Calculated properties

tetragonal AgCu3O4 (P4_2/m, No. 84) by r2SCAN+U => cell volume per atom 10.9 Å3/atom